DFT results

When a single molybdenum adatom at a close-packed step of Ta(110) is calculated with PBEsol, the distance to the nearest Ta atom (at the step's foot) is 2.44 Å, the Bader charge (at the step's foot) is -0.54 e and the magnitude of its Hirshfeld spin moment (at the step's foot) is 0.00 μB.